[HSE06 on r2SCAN geometries] glassy Ga₂O₃, H atom (neighbours Ga at 1.54 Å (which has 3 O); nearest O at 2.86 and 2.87 Å) at an O vacancy holding one H (charge 0; as H on metal; the missing O was bonded to 3 Ga; nearest metals Ga at 1.6 Å, Ga at 1.8 Å, Ga at 2.3 Å, Ga at 3.3 Å and Ga at 3.7 Å) (remark: not checked against measurements; a learned potential made the glass; this form is never the stable one in HSE06): isotropic ¹H HFCC = 88 MHz, smallest-magnitude principal value of the ¹H hyperfine tensor = 85.0 MHz, A_mid(¹H) (hyperfine principal value of intermediate magnitude) = 86.0 MHz, principal hyperfine parameter Aii of ¹H (largest in magnitude) = 92.0 MHz
[HSE06 on r2SCAN geometries] amorphous InGaZnO_x (In/Ga/Zn molar ratio 1/3/6), H that isn't a hydroxyl's at an O vacancy holding one H (charge 0; with one electron trapped on metals) (remark: not checked against measurements; a learned potential made the glass; such forms are almost never the stable ones; some sites may ionize in a larger cell): mean ¹H A_iso over 28 sites = 53 MHz, lowest ¹H Fermi contact hyperfine coupling among 28 sites = 2.0 MHz, A_iso(¹H) (maximum of 28 sites) = 217 MHz, variability (1 SD) of the Fermi contact term of the ¹H hyperfine interaction across 28 sites = 62 MHz, A_iso, ¹H (mean, 9 sites bonded to 1 Ga and 1 Zn) = 44 MHz